Computed values

formula, system, theory, remark, defect level (-2/-3) above EV of germanium [eV]
germanium vacancy (V_Ge) in the vicinity of the Ge(001)-Al2O3 interface, "0.6 Å into the Ge from interface 1, the upper (001) face of Ge against Al2O3, at a site bonded to 2 Ge + 2 O", TASK, one site in one model; a metastable level in HSE06; the defect moves or rebonds away from this site; includes a wider rearrangement of the stack; its rebonding leaves an atom further out short of a bond; not converged with the cell's size; the same calculation in HSE06 missed its lab check, 0.68
germanium vacancy (V_Ge) in the vicinity of the Ge(001)-GeO2 interface, "depth 3.5 Å in Ge (interface 1), site coordinated by 4 Ge", r²SCAN, one site in one model; one charge is only metastable; not converged with the cell's size; the same calculation in HSE06 missed its lab check, 0.57